First-principles data

cubic indium monophosphide [F-43m], (Vac_P + Mg_In) complex, charge +1, spin 1/2, about C3v symmetry, nucleus: In with 3 P at 2.52 Å, with the most spin, mean of 3 alike / HSE06 (remark: this charge is never the stable one; the isotropic part lacks core polarization) / indium-115 isotropic HFC constant 210 MHz / ¹¹⁵In anisotropic HF coupling A_aniso (A∥ = A_iso + 2A_aniso) 49.5 MHz
bixbyite diindium trioxide, (Ga_In + Ga_In) complex, charge +1, spin 1/2, on the In site with 6 O at a mean 2.18 Å and the In site with 6 O at a mean 2.19 Å, about C1 symmetry, nucleus: In with 6 O at 2.13 to 2.27 Å, 4.78 Å from the atom with the most spin / r2SCAN on HSE06 geometries (remark: the isotropic part lacks core polarization) / indium-115 isotropic HFC constant -55.9 MHz / ¹¹⁵In anisotropic HF coupling A_aniso (A∥ = A_iso + 2A_aniso) 2.13 MHz
elemental silicon-I, (Co_i + In_Si) complex, charge 0, spin 1, about C3v symmetry, nucleus: In with 4 Si at 2.47 to 2.59 Å and 1 Co at 2.57 Å, part of the defect, 2.57 Å from the atom with the most spin / PBEsol on HSE06 geometries (remark: the isotropic part lacks core polarization) / indium-115 isotropic HFC constant -24.0 MHz / ¹¹⁵In anisotropic HF coupling A_aniso (A∥ = A_iso + 2A_aniso) -18.6 MHz
indium gallium zinc oxide [P2/m], W_In center, Ga and Zn ordered in rows, charge +2, spin 1/2, on the In site with 6 O at a mean 2.19 Å, about Ci symmetry, nucleus: In with 6 O at 2.13 to 2.29 Å, 3.35 Å from the atom with the most spin, mean of 2 alike / r2SCAN on HSE06 geometries (remark: sensitive to the k-mesh; the isotropic part lacks core polarization) / indium-115 isotropic HFC constant 473 MHz / ¹¹⁵In anisotropic HF coupling A_aniso (A∥ = A_iso + 2A_aniso) 5.06 MHz
wurtzite GaN [P63mc], Fe on Ga's site next to In on Ga's site, charge 0, spin 5/2, about Cs symmetry, nucleus: In with 4 N at 2.10 to 2.11 Å, part of the defect, 3.21 Å from the atom with the most spin / PBEsol on HSE06 geometries (remark: the isotropic part lacks core polarization) / indium-115 isotropic HFC constant 13.8 MHz / ¹¹⁵In anisotropic HF coupling A_aniso (A∥ = A_iso + 2A_aniso) 2.11 MHz
monoclinic HfO2 [P21/c], In on Hf's site next to N on O's site, charge -1, spin 1/2, on the O site with 3 Hf at a mean 2.08 Å, about C1 symmetry, nucleus: In with 1 N at 2.11 Å and 5 O at 2.11 to 2.26 Å, part of the defect, 2.11 Å from the atom with the most spin / PBEsol on HSE06 geometries (remark: this charge is never the stable one; the isotropic part lacks core polarization) / indium-115 isotropic HFC constant -227 MHz / ¹¹⁵In anisotropic HF coupling A_aniso (A∥ = A_iso + 2A_aniso) 3.30 MHz